* Cr5Al [P4/mmm], (110) surface, 8.1 Å film: r2SCAN+rVV10 (remark: doubtful) average DOS within approximately ±0.2 eV of the Fermi level 0.786 states/eV per atom, electron spin polarization in an energy window around EF 5.19 %, highest spin magnetic moment among all atomic sites 3.395 Bohr magnetons
* ZrTiGe (001) [I4/mmm, tetragonal], film thickness 7.4 Å: HISS average DOS within approximately ±0.2 eV of the Fermi level 0.632 states/eV per atom
* TaPt (110) [P4/nmm, tetragonal], film thickness 11.8 Å: DFT-PBEsol average DOS within approximately ±0.2 eV of the Fermi level 0.642 states/eV per atom
* Fe2Ge [P-62m, hexagonal]: DFT-r2SCAN average DOS within approximately ±0.2 eV of the Fermi level 0.445 states/eV per atom, electron spin polarization in an energy window around EF -53.67 %, highest spin magnetic moment among all atomic sites 2.666 Bohr magnetons